crystal & symmetry & theory & remark & Cs$_{2}$AgTlF$_{6}$–Cs$_{2}$AgTlCl$_{6}$ mixing energy (Fm-3m endmembers as reference) [meV per atom] \\
\hline
tetragonal Cs2AgTlCl5F & I4mm, no. 107 & SevenNet-l3i5+D3(BJ) (machine-learned potential) & doubtful: the cell and its end members may not have kept one structure & 18.43 \\
tetragonal Cs2AgTlCl4F2 & I4/mmm, no. 139 & r2SCAN+SOC & doubtful: the cell and its end members may not have kept one structure & 29.39 \\